DFT results

rev-vdW-DF2 gives Zr2NbSi2 (P4/mbm) (-3.6% uniaxial strain along [110], other dimensions held) a DOS within ~0.2 eV of EF of 0.413 states/eV per atom. evGW0@PBEsol gives K4NiPtSe4 (Cm) a calculated direct band gap of 1.922 eV. r²SCAN gives TlInCdGeTe₄ (I222, orthorhombic) a formation energy per atom of -0.3 eV atom⁻¹. HSE predicts that Sn2BeCd3Se6 (P3m1) has a calculated bandgap of 0.8 eV. rev-vdW-DF2 predicts that KRuO₃ (Pm3̄m, cubic) has a formation energy per atom of -1.4 eV atom⁻¹. r²SCAN predicts that Fe4Pt3Co (C2/m) has a magnetic moment of 1.9 Bohr magnetons per atom. SevenNet-0 (machine-learned potential) gives TaMoCN (P3m1, trigonal) an atomic volume of 11 Å³/atom. rVV10 gives C₆H₈Tl₂O₄ (P1̄, triclinic) a density ρ of 4.208 g cm⁻³, a mean nearest-neighbor separation of 1.188 Å, a lattice parameter along the a axis of 5.370 Å, a lattice constant b of 5.547 Å, a c lattice constant of 8.229 Å and a mean distance between the thallium site and the 3 closest atoms of 2.203 Å.